PBEsol ΔSCF on r²SCAN+rVV10 geometries gives a C atom (bonded to 2 H, C and Si) of intact adsorbed Si(nPr)(OMe)3 on dehydrated amorphous SiO2 with strained, exposed Si sites and 1.4 free OH/nm² (surface coverage 0.69 nm⁻²) (remark: its lab check passed, but had no case like this; one small patch, and a learned potential made the glass; the surface is metastable, as it has a lower form) a C 1s core-electron binding energy (CEBE) from the adsorbate-free substrate's vacuum level on a scale anchored to one measured line of 290.76 eV.